At the transition-state theory on optB88-vdW//r²SCAN+rVV10 level, the reaction O-H* + Ru(EtCp)2 → O-Ru(EtCp)* + EtCpH (Ru(EtCp)2 = bis(ethylcyclopentadienyl)ruthenium) at a full inhibitor layer of butyltrihydroxysilane (bound by Si(nBu)(OH)3 + H* → SiC4H11O2* + H2O; 2.8 per nm²), less one molecule per cell, on a-SiO2 (4.1 OH/nm²) (A = 1.45 nm², P = 10 Pa) (remark: not checked against measurements; one patch of a glass that a learned potential made; the separated products may be too high; the slab has a lower form; with estimated vibrations) shows a Arrhenius activation energy of desorption of the gaseous product (250 °C) of 1.21 eV and a log10 of the rate constant of desorption of the gaseous product in s⁻¹ (250 °C) of 6.0.